Simulation summary

HgPd2Cu3 [P-3m1, No. 164] | PET-OMat-S (machine-learned potential) (remark: doubtful: the cell and its end members may not have kept one structure) | energy of mixing from PdCu and HgCu in the Pm-3m structure: -33.15 meV/atom
La5Al [Cmmm, No. 65] | HSE06 | density of states within about 0.2 eV of the Fermi level: 1.011 states/eV per atom